First-principles data

| crystal | symmetry | system | functional | remark | isotropic hyperfine parameter a for zirconium-91 [MHz] |
|---|---|---|---|---|---|
| monoclinic ZrO₂ | P2₁/c | lanthanum dopant on a zirconium site complexed with a fluorine dopant on an oxygen site, charge +1, spin 1/2, on the O site with 3 Zr at a mean 2.09 Å, about C1 symmetry, nucleus: Zr with 7 O at 2.02 to 2.37 Å, 2.12 Å from the atom with the most spin | r2SCAN on HSE06 geometries | a lower, rearranged state exists; the isotropic part is numerically unsure by about 3 MHz; the isotropic part lacks core polarization; in a test radical the isotropic part was over 25% off the all-electron value | 11.9 |